DFT results

According to r2SCAN+rVV10, the reaction O-Sn(OMe)3* + H2O → O-Sn(OH)(OMe)2* + MeOH (co-reactant's ligand exchange; following O-H* + Sn(OMe)4 → O-Sn(OMe)3* + MeOH; the grafted Sn is bonded to one O and one OH of the surface) on hydroxylated wurtzite ZnO(0001) (5.6 bridging OH nm⁻²) (1.08 nm² surface cell) (remark: the polar slab has an unscreened field) has a Bader charge of the reacting Sn atom at the transition state of 2.55 e and a Bader charge of the reacting H atom at the transition state of 0.62 e.
According to r2SCAN+rVV10, the ligand transfer F* + AlCl(CH3)2 → Cl* + AlF(CH3)2, which hands Cl to a top Sn atom (originally bonded to 5 O and 1 F) on rutile-structured SnO$_2$(110) after surface fluorination to 9.3 F/nm² (1.29 nm² surface cell) (remark: a structure isn't fully relaxed; its electronic state is in doubt; other bonds change too; sensitive to the slab's thickness; the saddle covers only part of the step) has a Bader charge of the reacting Sn atom at the transition state of 2.55 e, a Bader charge of the reacting F atom at the transition state of -0.88 e, a Bader charge of the reacting Al atom at the transition state of 2.42 e and a Bader charge of the reacting Cl atom at the transition state of -0.67 e.